crystal, space group, system, functional, result, observed
Ga3AlAs4, I-42m, -, HSE06@PBE, calculated Eg^dir 1.587 eV, "Ga0.75Al0.25As (alloy, F-43m): band gap = 1.81 eV (film, 300 K, direct, reflectivity)"
Ti2IrNiSi2, Pmn21, -3% biaxial strain in the (100) plane, LDA, density of states N(E) averaged over approximately EF ± 0.4 eV 0.660 states/eV per atom, -
BaNb3O6, R3m, +0.5% uniaxial strain along [0001], PBEsol, density of states N(E) averaged over approximately EF ± 0.2 eV 0.357 states/eV per atom; strain energy Es 0.386 meV/atom; uniaxial normal stress (compression negative) 1.786 GPa, -
monoclinic WNb2ZrN4, #8, -, MACE-MPA-0 (machine-learned potential), volume 11.1 Å³ per atom, -
monoclinic Pd4GeSi3, #11, -, SevenNet-0 (machine-learned potential), volume 15.3 Å³ per atom, -
Co2PtCu4, R3m, -3.6% biaxial strain in the (0001) plane, r2SCAN, density of states N(E) averaged over approximately EF ± 0.2 eV 0.589 states/eV per atom; spin polarization near the Fermi level -53.35 %; highest spin moment of any atom 1.970 μB, -
trigonal AlBNP, #156, -, HSE06, calculated bandgap 2.12 eV, -
cubic NiO2, #227, -, LDA+U, calculated bandgap 1.54 eV, -
rhombohedral AlY3N4, #166, -, WC, E_f -1.83 eV per atom, -
tetragonal NiPtFeMn, #99, -, PBEsol, E_f -0.09 eV per atom, -
hexagonal In2CaP2, #194, -, RPBE, E_f -0.61 eV per atom, -
SrPbHf2O6, Pmm2, -, PBE, theoretical density 8.634 g/cc; mean nearest-neighbour (NN) spacing 2.168 angstrom; a-axis length 4.141 angstrom; lattice constant b 8.300 angstrom; c 4.185 angstrom; Hf-site bond length averaged over the 5 nearest neighbours 2.068 angstrom, -
rhombohedral LiSbS2, #166, +2% uniaxial strain along [11-20], GW (G₀W₀@PBEsol), calculated Eg^dir 1.402 eV, -
Zr2Nb4C3N3, P3m1, -1.2% biaxial strain in the (10-10) plane, PBEsol, density of states N(E) averaged over approximately EF ± 0.4 eV 0.286 states/eV per atom, -
monoclinic Nb5HfN6, #12, -1.2% uniaxial strain along [100], LDA, volume 10.5 Å³ per atom, -
tetragonal Sn2CaBaO6, #123, "-2.4% biaxial strain in the (001) plane, other dimensions held", rigid-ion Morse (force field), strain energy Es 20.04 meV/atom; average in-plane stress (tensile positive) -10.64 GPa, -